DFT results

Hf3Os3Be2Si (P-62m) by DFT-r2SCAN → V/N 15 Å³/atom
BaZnH4 (#216) by DFT-r2SCAN → V/N 15 Å³/atom
NaSmSe2 (#166) by DFT-PBE → V/N 27 Å³/atom
Li4Cr2Ti3O11 (#12) by DFT-r2SCAN → V/N 10 Å³/atom